Simulation summary

orthorhombic AlNbO4 in No. 44 ((001) plane strained biaxially by +3%) was studied in LDA (remark: doubtful), where its directional harmonic mean hole mass ⟨1/mh*⟩⁻¹ equals 3.024 m_0. cubic Cs3HoBr6 in No. 225 was studied in PBEsol, where its magnetization M equals 0.40 μB per atom. Within r2SCAN, a two-dimensional structure of SnGeHf2O6 (biaxial in-plane strain ε = +1%) (remark: doubtful) is found to have a CBM depth below vacuum of 2.63 eV. Within PBEsol, wurtzite HgTe ((11-20) plane strained biaxially by +0.75%) is found to have a wavenumber of the lowest-lying optical phonon at the Brillouin zone centre (negative if imaginary) of 18.16 cm⁻¹.